Computed values

[DFT (PBE)] Ta2Se (space group P4/nmm, tetragonal): formation energy = -0.5 eV/atom
[r2SCAN+rVV10] YO(NO3) (space group Pcca, orthorhombic): magnetization M = 0.0 Bohr magnetons per atom
[DFT (r2SCAN)] LaMgSn(102) surface (space group Pnma, orthorhombic): work function φ = 3.0 eV
[DFT (r2SCAN)] Mg2Zn5Ge4TeO18 (space group P3): hydrogenic donor binding energy = 28.92 meV, hydrogenic donor radius = 19.1 Å, total (electronic + ionic) dielectric constant ε_0 for screening of a point charge = 13.0
[DFT (PBE)] α-ThSi2(103) surface: work function φ = 4.0 eV
[our DFT code (PBE)] Ir3Cu/Ir(111) under +2% strain at 250 °C: d-band centre position E_d = -2.03 eV, min. ΔE_ex with the 2nd layer = -0.29 eV, energy of adsorption of CO on the surface = -2.18 eV, CO–metal stretching vibration frequency in the atop geometry = 515 cm⁻¹, C–O stretching mode of atop-bound CO = 2032 cm⁻¹
[VASP (PBEsol with hybrid band edges)] sodium-doped SnSe containing 35 mol% SnS, with a dopant concentration of 10^17 cm⁻³, grown at 480 °C and anion share 1: log₁₀ of the free-hole density n_h in cm⁻³ = 19.05, log10 of the compensating charge density in e/cm³ = 12.93, log10 of the solubility limit in cm⁻³ = 20.07, dopant supersaturation = -0.639 eV
[HSE06+D3] ZrSnS4 (space group P2/m): formation energy = -1.1 eV/atom
[DFT (r2SCAN)] Th2NiCu(110) surface (space group Fm-3m, cubic), ISPIN = 1: surface energy σ = 0.9 J m-2
[r2SCAN+rVV10] KPtGe3 (space group I4mm, tetragonal): formation energy = -0.3 eV/atom
[r2SCAN+rVV10] AcS (space group Fm-3m, cubic): calculated E_gap = 0.0 eV
[r2SCAN+rVV10] half-Heusler HfPdSn(110) surface: work function φ = 4.3 eV
[DFT (r2SCAN)] Sm3Ni2RuAl3 (space group P-62m), (10-10) surface, no spin: work function φ = 2.8 eV
[DFT (r2SCAN)] UCu2Si2 (space group I4/mmm, tetragonal), H_i center: binding energy of a single interstitial H atom = -0.59 eV, V(host + one H atom) − V(host) = 2.1 Å^3, M_tot(host cell + one H atom) − M_tot(host cell) = 0.04 μ_B
[DFT (r2SCAN)] alpha-LiGaO2: self-trapped hole (STH) binding energy = 0.64 eV, STH level depth = 1.91 eV
[DFT (r2SCAN)] RbBi2F7 (space group Pmmn, orthorhombic), ISPIN = 1: theoretical density = 5.86 g/cc, cohesive energy of the solid = 3.84 eV/atom